Crystal  Case  Functional  Oxygen-aluminum distance in the transition-state geometry, for the bond that forms [Å]  Hydrogen-oxygen distance in the transition-state geometry, for the bond that forms [Å]  Interatomic H-N distance in the activated complex (bond cleaved by the reaction) [Å]  Lower bound on the magnitude of the transition-state imaginary frequency [cm-1]
bare alpha-Al2O3(0001)  ligand transfer O* + Hacnac → O-H* + acnac* (acnac = 4-iminopent-2-en-2-olate), which hands acnac to a top Al atom (originally bonded to 3 O), A = 1.37 nm² per surface cell  r²SCAN+rVV10  1.84  1.30  1.26  961